Computed values

formula  symmetry  theory  result
FeGaAl  I4mm, tetragonal  DFT (r2SCAN)  rigidity modulus 97.5 GPa; tensile modulus 231 GPa; Poisson's ratio σ 0.19; crystallographic density D_x 6.53 g/cm³; B 123 GPa; universal elastic anisotropy (A_U) 0.82
NH4CH2NS2  Pca21, orthorhombic  r²SCAN+rVV10  single-crystal elastic constant C44 7.7 GPa; single-crystal elastic constant C55 11.3 GPa; single-crystal elastic constant C66 7.2 GPa